We ran DFT-HSE06 on H_i–P_Si in 3C-silicon carbide (3C polytype, charge +1, spin 1/2, about C3v symmetry, nucleus: C with 1 H at 1.09 Å and 3 Si at 1.86 Å, 2.82 Å from the atom with the most spin) (remark: this charge is never the stable one) and found that its ¹³C hyperfine tensor eigenvalue with the smallest absolute value is 32.8 MHz, its middle principal component of the carbon-13 HFC tensor (ordered by magnitude) is 32.8 MHz, its largest-magnitude principal value of the ¹³C hyperfine tensor is 51.5 MHz and its core polarisation term of the ¹³C isotropic HFCC is -6.15 MHz.

We ran DFT-HSE06 on Pt_C in cubic diamond (carbon) (charge +1, spin 1/2, about C3v symmetry, nucleus: C with 4 C at 1.52 to 1.54 Å, 3.65 Å from the atom with the most spin, mean of 3 alike) and found that its ¹³C hyperfine tensor eigenvalue with the smallest absolute value is 5.85 MHz, its middle principal component of the carbon-13 HFC tensor (ordered by magnitude) is 5.94 MHz, its largest-magnitude principal value of the ¹³C hyperfine tensor is 9.50 MHz and its core polarisation term of the ¹³C isotropic HFCC is -0.93 MHz.

We ran DFT-HSE06 on Zn_Al–C_O in α-alumina [No. 167] (charge +2, spin 1/2, about C1 symmetry, nucleus: C with 2 O at 1.41 to 1.42 Å, 1 Zn at 2.11 Å and 1 Al at 2.18 Å, part of the defect and with the most spin) and found that its ¹³C hyperfine tensor eigenvalue with the smallest absolute value is 36.9 MHz, its middle principal component of the carbon-13 HFC tensor (ordered by magnitude) is 39.8 MHz, its largest-magnitude principal value of the ¹³C hyperfine tensor is 251 MHz and its core polarisation term of the ¹³C isotropic HFCC is -80.3 MHz.

When Mg_Hf–C_O in HfO2 (hafnium oxide) [No. 29] (charge +1, spin 1/2, on the O site with 3 Hf at a mean 2.10 Å, about C1 symmetry, nucleus: C with 2 O at 1.39 to 1.41 Å, 1 Mg at 2.22 Å and 1 Hf at 2.26 Å, part of the defect and with the most spin) is calculated with DFT-HSE06 (remark: the electron may be partly the host's own), the ¹³C hyperfine tensor eigenvalue with the smallest absolute value is 10.4 MHz, the middle principal component of the carbon-13 HFC tensor (ordered by magnitude) is 13.3 MHz, the largest-magnitude principal value of the ¹³C hyperfine tensor is 200 MHz and the core polarisation term of the ¹³C isotropic HFCC is -70.5 MHz.